Cl6 Cr1 Ti1 (C2/c) | r2SCAN+U+rVV10 | average partial charge on chromium by Bader partitioning 1.65 e | average partial charge on titanium by Bader partitioning 1.92 e | average partial charge on chlorine by Bader partitioning -0.60 e
Au2 Zn15 Zr2 (R-3m) | r2SCAN | average partial charge on zirconium by Bader partitioning 1.51 e | average partial charge on gold by Bader partitioning -0.90 e | average partial charge on zinc by Bader partitioning -0.08 e